Calculated properties

luzonite-type AlAs$_4$Ga$_3$, Si incorporated on the Al sublattice (Si$_\text{Al}$), ordered phase of the alloy, optimal growth conditions for incorporation, chemical potentials of -0.16 eV (Si) and -1.16 eV (Al) relative to their elemental references; r²SCAN with HSE06 band edges + a hydrogenic model with r²SCAN's band mass (remark: not checked against measurements); defect formation energy ΔH$_D$,q (q = 0, E$_F$ = E$_V$): 1.16 eV
perovskite-type SrZrO$_3$ in which carbon replaces 1 of the zirconium atoms in 8 formula units, zero-stress geometry, space group P1, pseudocubic axes labelled so that a ≤ b ≤ c; PBEsol on r²SCAN+rVV10 geometries (remark: not checked against measurements); mean Born effective charge Z*$_{aa}$ of Sr: 2.49 e; average Sr Born charge Z* parallel to b: 2.50 e; average Born effective charge of Sr along the c axis: 2.54 e; mean Born effective charge Z*$_{aa}$ of Zr: 5.48 e; average Zr Born charge Z* parallel to b: 5.50 e; average Born effective charge of Zr along the c axis: 5.48 e
Ge monolayer on Si(001)-(2×1), bare except at the reaction site, reaction SiHCl* → SiCl* + H* (decomposition of an adsorbed fragment; the group's H moves to a surface Ge atom that is bonded to its site) bridging neighbouring atoms of two dimers in one row (Ge and Ge), in-plane supercell area 2.36 nm²; RPBE//r²SCAN+rVV10 (remark: not checked against measurements; the reference surface relaxed to a lower form); energy of the products relative to the reactants: 0.11 eV; E$_{rxn}$ to the product, at the best site located: -0.09 eV
α-cristobalite SiO$_2$(101) slab with single (Q3) silanols at a coverage of 4.9 nm⁻², N atom (in C6H18MoN3; bonded to 2 C and Mo; accepting an H bond from O; one of 3 alike) of the adsorbed product of the step O-H* + Mo(NMe2)4 → O-Mo(NMe2)3* + HNMe2, at a coverage of 0.61/nm²; r²SCAN+rVV10 (remark: the product may have lower forms); smallest bond length d(N–C): 1.46 Å; d$_{max}$(N–C): 1.47 Å; N–Mo bond length: 1.96 Å; hydrogen-bond distance to the H of the donor O–H group: 1.76 Å; height z (z = 0 at the top heavy atom of the adsorbate-free surface): 2.1 Å